Computed values

BEEF-vdW on rev-vdW-DF2 geometries gives an ordered monolayer of the carboxylic acid C11H5F17O2 (R-COOH → RCOO* + H*, R = 1H,1H,2H,2H-perfluorodecyl, H* on a surface anion) on bare α-Al2O3(1-102) slab (molecular coverage 2.05 nm⁻², 1 per periodic cell) (remark: this kind of calculation missed its lab check; such changes were mostly too negative) a coating-induced work function change Δφ from the vacuum level shift under flat-band conditions of -1.06 eV. PBE0-D3(BJ)//ωB97X-D3(BJ) predicts that the gas-phase oxidative addition NbHCp2 + H2O → NbH2Cp2(OH) (remark: the same calculation in ωB97M-V missed its lab check on activation energies) has a ΔH‡ (298 K, singlet path, vs. separated reactants) of 25.8 kJ/mol. rev-vdW-DF2 predicts that the band of the Si-O stretch of OH bonded to Si (mixed with the bend of OH bonded to two Zn; one mode per cell) at the reacting site after the step O-SiH2(NEt2)* + H2O → O-SiH2(OH)* + HNEt2 (earlier: SiH2(NEt2)2 binds at O-H and loses NEt2 as HNEt2) on amorphous InGaZnO4 with 6.9 OH per nm² (1.2 nm² cell) (remark: one small patch, and a learned potential made the glass; the product may have lower forms) has an average bond length for the stretching mode of 1.644 Å. r2SCAN molecular dynamics predicts that the recoil ejection of HfCl3 from the surface of amorphous HfO2 with 6.7 OH per nm², then modified (added HCl: 5.0 per nm²) (outward-normal kick to the whole HfCl3 group incl. shared ligands, 4 Hf-O and 1 Cl-Hf bonds to the surface, Hf 1.85 Å below the highest atom, 1.19 nm² cell, 0 K, one trajectory, 8.154 eV recoil) (remark: may be off, as the trajectory didn't conserve energy well; a learned potential made the glass) has a net potential-energy increase ΔEp after 360.56 fs of 5.50 eV and a net potential-energy increase ΔEp after 455.29 fs of 5.57 eV. r2SCAN gives Bi on Si's site next to interstitial C in diamond cubic Si [Fd-3m] (net spin 1 μB at charge 0 and 0 μB at charge -1) a configuration-coordinate difference ΔQ between the q = 0 and q = -1 equilibrium geometries of 0.99 amu^½ Å and a ΔR_max between charge states 0 and -1 of 0.09 Å. PBEsol + Kubo-Greenwood predicts that randomly distributed Mg_Mo substitutional defects in molybdenum (Mo) [Im-3m] (concentration of 6.0 per 100 host sites, no thermal vibrations, isotropic average) has an electrical resistivity in the T → 0 limit of 32.7 μΩ-cm and a specific residual resistivity of the defects ρ0/c of 5.5 μΩ cm per % of sites. HSE06 gives an O vacancy with added H near the interface of Si4O5N2 on Si(001) (0.6 Å into the amorphous Si4O5N2 from interface 1) (remark: one site in one model) a net magnetic moment (spin only) in charge state 0 of 1 Bohr magnetons, a d_min of the H atom (bond to Si, q = 0) of 1.470 Å, a partial charge of the hydrogen atom from intrinsic atomic orbitals, charge state 0 of -0.18 e and a highest Hirshfeld atomic spin density, on Si, q = 0 of 0.51 Bohr magnetons. PBEsol on r2SCAN geometries predicts that Au on Ir's site in IrO2 [P42/mnm] (rich limits set by the pure elements or spontaneous vacancies, ignoring other compounds) (remark: not checked against measurements) has a solution energy of Au under Ir-rich conditions, relative to bulk Au of 3.32 eV and a solution energy of Au under O-rich conditions, relative to bulk Au of 0.66 eV. rev-vdW-DF2 predicts that O3 on EtCp-precovered Ir(111) (1.2 EtCp/nm²) (cell cross-section 1.61 nm^2) (remark: an adsorbed state may be short-lived; it may split as it lands) has a q_ads (Bader) of -0.91 e, an adsorption-induced work function change of 0.21 eV and a maximum harmonic vibrational wavenumber of the adsorbate of 741 cm⁻¹. PBEsol on r2SCAN+rVV10 geometries gives La substituting for Hf at the 180° domain wall on (010) in ferroelectric orthorhombic (Pca2_1) Hf0.5Zr0.5O2 (tetragonal pattern retained, polar layers in registry, alternating cation planes along c, -1% biaxial strain perpendicular to the polar axis, charge state -1, defect at fractional (0, 0, 0) of the non-polar parent, 53 Å² of wall area per defect, wall motion with oxygen remaining inside its cation tetrahedron) (remark: not checked against measurements) a DW migration barrier, defect-free, same wall area of 0.080 eV. r2SCAN+rVV10 on rescaled r2SCAN geometries predicts that Cl migration by the interstitial mechanism in Ti2N [P42/mnm] (at rest Cl takes a site of N and pushes that atom out) (remark: not checked against measurements; the lowest interstitial has a host atom off its site, which may take a high barrier to reach; in the undisturbed crystal it would dissolve less, bind to vacancies more strongly and perhaps move faster; reaching this path from the most stable site may cost more) has a diffusion barrier along [001] without ZPE correction of 0.25 eV and a ZPE-corrected migration barrier in the [001] direction (ZPE from r2SCAN) of 0.23 eV. HSE06 gives F replacing O next to P replacing Si in disilicon dinitride oxide (Si2N2O) [Cmc21] (charge +1, spin 1/2, about C1 symmetry, nucleus: O with 2 Si at 1.61 to 1.63 Å, 4.11 Å from the atom with the most spin) an isotropic hyperfine parameter a for ¹⁷O of -3.83 MHz, an electron–nuclear dipolar coupling constant T for ¹⁷O (A∥ = A_iso + 2T) of -1.04 MHz, a CQ(¹⁷O) of -5.55 MHz, an EFG asymmetry parameter η of 0.09, a Voronoi atomic spin population ρ of 0.006 electrons and a site-projected net spin of p character (PAW sphere) of 0.004 electrons. r2SCAN+rVV10 gives the reaction N-SiH2(NHtBu)* + NH2 → N-SiH(NHtBu)* + NH3 (hydrogen abstraction by a radical; following N-H* + SiH2(NHtBu)2 → N-SiH2(NHtBu)* + tBuNH2; the grafted Si is bonded to one NH of the surface) on β-Si3N4(0001) terminated with 6.0 NH2 and 6.0 NH groups per nm² (slab area 1.50 nm² per cell) (remark: charges from the smooth valence density) a transition-state Bader charge of the reacting silicon atom of 2.80 e, a transition-state Bader charge of the reacting hydrogen atom of -0.48 e and a transition-state Bader charge of the reacting nitrogen atom of -0.94 e. RPBE predicts that N on S's site next to a vacancy of S in 2H-WS2 [P63/mmc] (2H polytype, at the measured lattice, charge +1, C3v symmetry) has an average N–W bond length over 3 bonds to the defect N of 1.952 Å. HSE06 gives (V_N + H) near the interface of polar-oriented GaN with overlying Si3N4 (1.2 Å from the Ga-face GaN (0001) interface (interface 1) into the amorphous Si3N4) (remark: one site in one model; the passivant doesn't stay bonded at the defect) a net magnetic moment (spin only) in charge state +2 of 0.00 Bohr magnetons, a d_min of the H atom (bond to N, q = +2) of 1.043 Å and a partial charge of the hydrogen atom from intrinsic atomic orbitals, charge state +2 of 0.31 e. r2SCAN gives Nb [Im-3m] (in shear on (112) along [11-1], other stresses relaxed) (remark: the structure may change to another form before the highest stress; past the first instability in r2SCAN) a relative volume change at 31.5% shear strain of 2.4 %, a relative volume change at 35% shear strain of 2.9 %, a relative volume change at 38.5% shear strain of 3.5 %, a relative volume change at 42% shear strain of 4.0 %, a relative volume change at 43.8% shear strain of 4.3 % and a relative volume change at 45.5% shear strain of 4.7 %.